Computed values

With DFT (r2SCAN), we obtain for zirconium titanium nitride (ZrTi4N2) (space group No. 166) a Zr 4d orbital occupancy per atom of 3.2, a centroid of the occupied Zr 4d PDOS (EF = 0) of -1.28 eV, a Ti 3d orbital occupancy per atom of 2.7, a centroid of the occupied Ti 3d PDOS (EF = 0) of -2.12 eV, a N 2p orbital occupancy per atom of 4.1 and a centroid of the occupied N 2p PDOS (EF = 0) of -5.46 eV.

With r2SCAN+U, we obtain for barium iron americium oxide (BaFe2AmO5) (space group No. 123) a Ba 5p orbital occupancy per atom of 5.9, a centroid of the occupied Ba 5p PDOS (EF = 0) of -13.20 eV, a Fe 3d orbital occupancy per atom of 5.9, a centroid of the occupied Fe 3d PDOS (EF = 0) of -6.18 eV, an Am 6d orbital occupancy per atom of 1.3 and a centroid of the occupied Am 6d PDOS (EF = 0) of -5.13 eV.

Calculations on strontium calcium germanide (SrCaGe4) (space group No. 216) with DFT (r2SCAN) yield a Ge 4s orbital occupancy per atom of 1.6, a mean energy of the filled germanium 4s states measured from the valence band edge of -7.73 eV, a Ge 4p orbital occupancy per atom of 2.9 and a mean energy of the filled germanium 4p states measured from the valence band edge of -3.08 eV.

With DFT (r2SCAN), we obtain for CaAgSF (space group No. 129) an Ag 4d orbital occupancy per atom of 9.8, a mean energy of the filled silver 4d states measured from the valence band edge of -3.53 eV, a S 3p orbital occupancy per atom of 5.2, a mean energy of the filled sulfur 3p states measured from the valence band edge of -2.16 eV, a F 2p orbital occupancy per atom of 5.8 and a mean energy of the filled fluorine 2p states measured from the valence band edge of -5.28 eV.

With DFT (r2SCAN), we obtain for intermetallic Zr2PdAu (space group No. 123) a Zr 4d orbital occupancy per atom of 3.1, a centroid of the occupied Zr 4d PDOS (EF = 0) of -2.04 eV, a Pd 4d orbital occupancy per atom of 9.2, a centroid of the occupied Pd 4d PDOS (EF = 0) of -3.41 eV, an Au 5d orbital occupancy per atom of 9.5 and a centroid of the occupied Au 5d PDOS (EF = 0) of -5.38 eV.

Calculations on Sc4Pd5Pt (space group C2/m) with DFT (r2SCAN) yield a Sc 3d orbital occupancy per atom of 1.7, a centroid of the occupied Sc 3d PDOS (EF = 0) of -2.82 eV, a Pd 4d orbital occupancy per atom of 9.3, a centroid of the occupied Pd 4d PDOS (EF = 0) of -3.56 eV, a Pt 5d orbital occupancy per atom of 9.0 and a centroid of the occupied Pt 5d PDOS (EF = 0) of -3.81 eV.

Calculations on Li3Co3FeO8 (space group C2/m) with r2SCAN+U yield a Co 3d orbital occupancy per atom of 7.2, a mean energy of the filled cobalt 3d states measured from the valence band edge of -2.07 eV, a Fe 3d orbital occupancy per atom of 5.9, a mean energy of the filled iron 3d states measured from the valence band edge of -4.30 eV, an O 2p orbital occupancy per atom of 5.0 and a mean energy of the filled oxygen 2p states measured from the valence band edge of -3.45 eV.

Calculations on calcium nickel gallium silicide (Ca2Ni3GaSi4) (space group No. 115) with DFT (r2SCAN) yield a Ni 3d orbital occupancy per atom of 8.9, a centroid of the occupied Ni 3d PDOS (EF = 0) of -2.25 eV, a Ga 4s orbital occupancy per atom of 1.0, a centroid of the occupied Ga 4s PDOS (EF = 0) of -7.89 eV, a Ga 4p orbital occupancy per atom of 2.5 and a centroid of the occupied Ga 4p PDOS (EF = 0) of -4.50 eV.

With r2SCAN+rVV10, we obtain for NaLiCaI4 (space group Imma) an I 5p orbital occupancy per atom of 5.7 and a mean energy of the filled iodine 5p states measured from the valence band edge of -1.21 eV.

With r2SCAN+rVV10, we obtain for LiNb2Po4OCl10 (space group No. 1) a Nb 4d orbital occupancy per atom of 3.0, a centroid of the occupied Nb 4d PDOS (EF = 0) of -5.10 eV, a Po 6p orbital occupancy per atom of 3.6, a centroid of the occupied Po 6p PDOS (EF = 0) of -2.76 eV, an O 2p orbital occupancy per atom of 4.7 and a centroid of the occupied O 2p PDOS (EF = 0) of -5.64 eV.

With r2SCAN+U, we obtain for silver manganese protactinium oxide (AgMn2PaO6) (space group No. 146) an Ag 4d orbital occupancy per atom of 9.9, a mean energy of the filled silver 4d states measured from the valence band edge of -1.71 eV, a Mn 3d orbital occupancy per atom of 4.9, a mean energy of the filled manganese 3d states measured from the valence band edge of -3.84 eV, a Pa 6d orbital occupancy per atom of 1.6 and a mean energy of the filled protactinium 6d states measured from the valence band edge of -4.76 eV.

Calculations on intermetallic SrPt2Zn (space group No. 166) with DFT (r2SCAN) yield a Pt 5d orbital occupancy per atom of 9.3, a centroid of the occupied Pt 5d PDOS (EF = 0) of -3.12 eV, a Zn 3d orbital occupancy per atom of 10 and a centroid of the occupied Zn 3d PDOS (EF = 0) of -7.38 eV.

With DFT (r2SCAN), we obtain for intermetallic Hf3TiZn2 (space group No. 99) a Hf 5d orbital occupancy per atom of 3.3, a centroid of the occupied Hf 5d PDOS (EF = 0) of -1.80 eV, a Ti 3d orbital occupancy per atom of 3.0, a centroid of the occupied Ti 3d PDOS (EF = 0) of -1.36 eV, a Zn 3d orbital occupancy per atom of 9.9 and a centroid of the occupied Zn 3d PDOS (EF = 0) of -7.37 eV.

Calculations on Hf4As3P (space group P-3m1) with DFT (r2SCAN) yield a Hf 5d orbital occupancy per atom of 3.1, a centroid of the occupied Hf 5d PDOS (EF = 0) of -3.56 eV, an As 4s orbital occupancy per atom of 1.5, a centroid of the occupied As 4s PDOS (EF = 0) of -12.01 eV, an As 4p orbital occupancy per atom of 3.8 and a centroid of the occupied As 4p PDOS (EF = 0) of -4.05 eV.

Calculations on Sb2Te3 (antimony(III) telluride) (space group No. 12) with r2SCAN+rVV10 yield a Sb 5s orbital occupancy per atom of 1.9, a mean energy of the filled antimony 5s states measured from the valence band edge of -8.93 eV, a Sb 5p orbital occupancy per atom of 2.8, a Te 5s orbital occupancy per atom of 1.9, a mean energy of the filled tellurium 5s states measured from the valence band edge of -11.07 eV and a Te 5p orbital occupancy per atom of 4.2.

Calculations on intermetallic NbCoRuAl (space group No. 216) with DFT (r2SCAN) yield an Al 3p orbital occupancy per atom of 2.3 and a centroid of the occupied Al 3p PDOS (EF = 0) of -3.65 eV.

With r2SCAN+rVV10, we obtain for C38H32F2N2Si2 (space group No. 2) a C 2p orbital occupancy per atom of 2.9, a mean energy of the filled carbon 2p states measured from the valence band edge of -4.35 eV, a F 2p orbital occupancy per atom of 5.6 and a mean energy of the filled fluorine 2p states measured from the valence band edge of -5.27 eV.

With DFT (r2SCAN), we obtain for calcium indium silicide (Ca2InSi2) (space group No. 65) an In 5s orbital occupancy per atom of 1.5, a centroid of the occupied In 5s PDOS (EF = 0) of -5.18 eV, an In 5p orbital occupancy per atom of 2.5, a centroid of the occupied In 5p PDOS (EF = 0) of -2.01 eV, a Si 3p orbital occupancy per atom of 3.4 and a centroid of the occupied Si 3p PDOS (EF = 0) of -3.15 eV.

Calculations on Ta3SI7 (space group P3m1) with r2SCAN+rVV10 yield a Ta 5d orbital occupancy per atom of 4.0, a mean energy of the filled tantalum 5d states measured from the valence band edge of -2.34 eV, a S 3p orbital occupancy per atom of 4.4, a mean energy of the filled sulfur 3p states measured from the valence band edge of -3.57 eV, an I 5p orbital occupancy per atom of 5.1 and a mean energy of the filled iodine 5p states measured from the valence band edge of -3.11 eV.

Calculations on Ca2Ru2C3 (space group P21/c) with DFT (r2SCAN) yield a Ru 4d orbital occupancy per atom of 7.0, a centroid of the occupied Ru 4d PDOS (EF = 0) of -4.11 eV, a C 2p orbital occupancy per atom of 3.4 and a centroid of the occupied C 2p PDOS (EF = 0) of -4.32 eV.

With DFT (r2SCAN), we obtain for TmP5 (thulium pentaphosphide) (space group No. 11) a Tm 5d orbital occupancy per atom of 1.9, a mean energy of the filled thulium 5d states measured from the valence band edge of -2.92 eV, a P 3p orbital occupancy per atom of 3.5 and a mean energy of the filled phosphorus 3p states measured from the valence band edge of -3.84 eV.

Calculations on C16H16N2O5S (space group No. 2) with r2SCAN+rVV10 yield a C 2p orbital occupancy per atom of 2.7, a mean energy of the filled carbon 2p states measured from the valence band edge of -5.05 eV, a H 1s orbital occupancy per atom of 0.7, a mean energy of the filled hydrogen 1s states measured from the valence band edge of -6.00 eV, an O 2p orbital occupancy per atom of 4.6 and a mean energy of the filled oxygen 2p states measured from the valence band edge of -3.90 eV.

Calculations on Cs3Pb2NpS6 (space group C2/m) with r2SCAN+rVV10 yield a Np 5f orbital occupancy per atom of 3.9, a mean energy of the filled neptunium 5f states measured from the valence band edge of -1.01 eV, a S 3p orbital occupancy per atom of 4.7 and a mean energy of the filled sulfur 3p states measured from the valence band edge of -1.86 eV.

Calculations on intermetallic ScZrCu4Ga2 (space group No. 187) with DFT (r2SCAN) yield a Sc 3d orbital occupancy per atom of 1.9, a centroid of the occupied Sc 3d PDOS (EF = 0) of -2.10 eV, a Zr 4d orbital occupancy per atom of 3.2, a centroid of the occupied Zr 4d PDOS (EF = 0) of -2.36 eV, a Cu 3d orbital occupancy per atom of 9.7 and a centroid of the occupied Cu 3d PDOS (EF = 0) of -3.54 eV.

Calculations on Hf2FeCoRh2Al2 (space group P-4m2) with DFT (r2SCAN) yield a Hf 5d orbital occupancy per atom of 3.1, a centroid of the occupied Hf 5d PDOS (EF = 0) of -3.13 eV, a Fe 3d orbital occupancy per atom of 7.0, a centroid of the occupied Fe 3d PDOS (EF = 0) of -1.61 eV, a Co 3d orbital occupancy per atom of 7.9 and a centroid of the occupied Co 3d PDOS (EF = 0) of -2.21 eV.

Calculations on W2MoSe4S2 (space group No. 156) with r2SCAN+rVV10 yield a W 5d orbital occupancy per atom of 5.0, a mean energy of the filled tungsten 5d states measured from the valence band edge of -3.05 eV, a Mo 4d orbital occupancy per atom of 5.1, a mean energy of the filled molybdenum 4d states measured from the valence band edge of -3.87 eV, a Se 4p orbital occupancy per atom of 4.2 and a mean energy of the filled selenium 4p states measured from the valence band edge of -3.59 eV.

With r2SCAN+rVV10, we obtain for PtC10N2H10Cl2 (space group No. 2) a N 2p orbital occupancy per atom of 3.5, a mean energy of the filled nitrogen 2p states measured from the valence band edge of -5.97 eV, a H 1s orbital occupancy per atom of 0.7, a mean energy of the filled hydrogen 1s states measured from the valence band edge of -6.41 eV, a Pt 5d orbital occupancy per atom of 8.5 and a mean energy of the filled platinum 5d states measured from the valence band edge of -1.64 eV.

With DFT (r2SCAN), we obtain for barium rhodium arsenide (BaRh4As12) (space group No. 204) a Ba 5p orbital occupancy per atom of 5.9, a centroid of the occupied Ba 5p PDOS (EF = 0) of -14.48 eV, a Rh 4d orbital occupancy per atom of 8.2, a centroid of the occupied Rh 4d PDOS (EF = 0) of -3.79 eV, an As 4s orbital occupancy per atom of 1.7 and a centroid of the occupied As 4s PDOS (EF = 0) of -11.97 eV.

With DFT (r2SCAN), we obtain for K3LaTe2O9 (space group P63/mmc) a K 3p orbital occupancy per atom of 6.0, a mean energy of the filled potassium 3p states measured from the valence band edge of -11.74 eV, a La 5d orbital occupancy per atom of 1.2, a mean energy of the filled lanthanum 5d states measured from the valence band edge of -2.74 eV, a La 4f orbital occupancy per atom of 0.2 and a mean energy of the filled lanthanum 4f states measured from the valence band edge of -1.79 eV.

Calculations on C11H13ClN2O2 (space group No. 4) with r2SCAN+rVV10 yield a C 2p orbital occupancy per atom of 2.7, a mean energy of the filled carbon 2p states measured from the valence band edge of -5.13 eV, a H 1s orbital occupancy per atom of 0.6, a mean energy of the filled hydrogen 1s states measured from the valence band edge of -6.55 eV, an O 2p orbital occupancy per atom of 4.6 and a mean energy of the filled oxygen 2p states measured from the valence band edge of -4.66 eV.

With DFT (r2SCAN), we obtain for intermetallic MgAu14Ga (space group No. 123) an Au 5d orbital occupancy per atom of 9.8, a centroid of the occupied Au 5d PDOS (EF = 0) of -4.51 eV, a Ga 4s orbital occupancy per atom of 1.4, a centroid of the occupied Ga 4s PDOS (EF = 0) of -6.73 eV, a Ga 4p orbital occupancy per atom of 2.5 and a centroid of the occupied Ga 4p PDOS (EF = 0) of -4.36 eV.

Calculations on ZrTaGa (space group Ima2) with DFT (r2SCAN) yield a Zr 4d orbital occupancy per atom of 3.1, a centroid of the occupied Zr 4d PDOS (EF = 0) of -1.58 eV, a Ta 5d orbital occupancy per atom of 3.9, a centroid of the occupied Ta 5d PDOS (EF = 0) of -1.53 eV, a Ga 4s orbital occupancy per atom of 1.0 and a centroid of the occupied Ga 4s PDOS (EF = 0) of -6.84 eV.